Compound; Theory; Remark; Shortest distance to an Ru atom at the transition state of the lowest-barrier hop [Å]; Perpendicular height at the transition state for the most favourable hop, referenced to the clean surface's highest atom [Å]; q_Bader(TS), lowest-barrier hop [e]; Absolute value of the Hirshfeld-projected spin moment on the adatom, easiest-hop TS [μ_B]
single W adatom on Ru(0001) with 0.25 ML Zn substituted into the top layer; PBEsol; the added element's arrangement is assumed; 2.19; 1.42; 0.42; 0.00
individual Zr atom on an uncovered RuAl(110) substrate; rev-vdW-DF2; -; 2.18; 1.92; 0.94; 0.00